Simulation summary

When BiCa4Sb3 [Pm-3m] is calculated with r2SCAN meta-GGA, the formation enthalpy is -0.8 eV atom⁻¹.
When AlMgSbTe [Pna2_1] is calculated with HSE06 hybrid DFT, the formation enthalpy is -0.6 eV atom⁻¹.
When rock-salt BaSe [Fm-3m] is calculated with r²SCAN+rVV10, the formation enthalpy is -2.4 eV atom⁻¹. When it is measured, the formation enthalpy is -378.7 kJ/mol (powder, 298.15 K, aqueous solution calorimetry).
We ran r²SCAN+rVV10 on InYTe4 [I4/mcm] and found that its formation enthalpy is -0.7 eV atom⁻¹.